We ran r2SCAN on NaPO₃ in P2₁/c and found that its mass per unit volume is 2.81 g cm⁻³, its signed distance to the hull of all other phases (positive above) is 21 meV/atom and its cohesive energy of the solid is 4.98 eV per atom. Experimentally, it has a density of 2.5 g/cm³ (Kurrol's salt, monoclinic, single crystal, pycnometry or flotation).

We ran r²SCAN+rVV10 on SbCl₅(11-20) surface in P6₃/mmc and found that its γ_surf is 0.09 J/m2.

When Pb2Ti3O8 in C2/m is calculated with r²SCAN with independent particles and HSE06's gap, at 589 nm, the refractive-index anisotropy Δn at 589 nm (when below the direct energy gap) is 0.119 and the n at 589 nm (for ħω < direct E_g) is 2.34.

When LaGaTe₂ in P2₁/m is calculated with MPB, on r²SCAN+rVV10 with the gap of HSE06, the smallest distance between the centers of two waveguides for 1550 nm light is 875 nm.

We ran r²SCAN+rVV10 on MgCd2ZnS4 in I-4 and found that its heat of formation is -1.04 eV per atom.

When Cu₂BeGeS₄ in I-42m is calculated with HSE06 (remark: without LO-TO splitting), the highest phonon wavenumber at q = 0 (without LO–TO splitting) is 559 cm^-1.

When In2Ga4O9 in P-3c1 is calculated with HSE06, the calculated smallest direct band-gap energy E_g,dir is 3.78 eV and the calculated electronic band gap E_g with SOC included is 3.71 eV.

We ran r2SCAN on Sr₃Ir₂O₉ in R-3c and found that its heat of formation is -1.86 eV per atom.